{"formula": "Lu6Ge4O17", "sg": "P2/c", "xc": "r2SCAN", "net magnetic moment μ [μB per atom]": 0.00}
{"formula": "ZnNi3MgSr", "sg": "P-6m2", "xc": "r2SCAN", "net magnetic moment μ [μB per atom]": 0.00}
{"formula": "Ti3Ge2N4", "sg": "P63/mmc", "xc": "r2SCAN", "net magnetic moment μ [μB per atom]": 0.00}
{"formula": "BaLa2Rh3Si3", "sg": "Pmmn", "xc": "r²SCAN+rVV10", "net magnetic moment μ [μB per atom]": 0.00}